Q: What does PET-OMat-S (machine-learned potential) give for tetragonal LiAg (#141) (remark: doubtful: the cell and its end members may not have kept one structure)?
A: The enthalpy of mixing ΔH_mix with respect to pure P63/mmc lithium and P63/mmc silver is -226.4 meV per atom.